Compound	Symmetry	System	Theory	Remark	Result	experiment
Al3CuLiNiY3	P-62c	under biaxial strain of +2.4% in the (0001) plane, other dimensions fixed	BEEF-vdW	-	density of states within about 0.4 eV of the Fermi level 0.808 states/eV per atom	-
Al2ZnCu3	Imma	under biaxial strain of -2.4% in the (001) plane	PBEsol	-	density of states within about 0.4 eV of the Fermi level 0.194 states/eV per atom; energy relative to the unstrained cell 12.93 meV/atom; mean in-plane stress, positive in tension -6.749 GPa	-
C28H26Sn2	P-1	-	rVV10	doubtful	hole mass (harmonic mean over directions) 2.887 m_e	-
Li2UTe3	C2/m	-	PBEsol+U	-	net magnetic moment 0.33 μB/atom	-
21H-SiC	P3m1	under biaxial strain of -1% in the (0001) plane	DD-r2SCANH	-	calculated band gap 2.83 eV	unstrained SiC (2H, P63mc): band gap = 3.33 eV (indirect)
W6NbTa	P4/mmm	-	PET-MAD-S 1.6 (machine-learned potential)	-	bulk modulus 207 GPa	-
InCuSTe	R3m	-	rSCAN	-	density of states within about 0.2 eV of the Fermi level 0.239 states/eV per atom	-
Al2AuPd	P-3m1	-	TM	-	volume 17.2 Å³/atom	-
Ta2HfSiC4	R3m	-	PBEsol	doubtful: the average over energy may be far from the value at the Fermi level itself, and can even change the other way	density of states within about 0.2 eV of the Fermi level 0.185 states/eV per atom	-
CdCaBaSb2	Cmc2_1	+2% uniaxial strain parallel to [100]	PBEsol	-	volume 32.2 Å³/atom	-
WRh2MnO8	Cmmm	-	PBEsol	-	net magnetic moment 0.22 μB/atom	-
Sc7InN8	R-3m	-	PBEsol	doubtful: the gap is so narrow that the bands may be crossed or inverted	calculated band gap 0.11 eV	-
Al3Au5	P4/mmm	-	HSE06	-	volume 16.5 Å³/atom	-
Cu2Cr4CN	Pmm2	+1.5% uniaxial strain parallel to [001]	PBEsol	doubtful	net magnetic moment 0.02 μB/atom	-
InScSe3	P2_1/m	-	PBEsol	-	bulk modulus 38 GPa	-
GaCrB2O6	R-3	up-up-down spin configuration	DSH	-	net magnetic moment 0.10 μB/atom	-